First-principles data

reaction IrCp(CO)2* → IrCp(CO)* + CO* on Ir(111) precovered with 3.7 NH per nm², cell cross-section 1.61 nm^2; harmonic transition-state theory on r2SCAN+rVV10//rev-vdW-DF2 (remark: the same calculation in rev-vdW-DF2 missed its lab check on clean surfaces' barriers; the layer has a lower arrangement that the search missed; the search may have missed a lower arrangement of the layer; may be too fast, as any rise to the separated fragments isn't counted); log10 of the probability of reaction per impinging gas molecule at 300 °C, provided the layer does not block it 0.0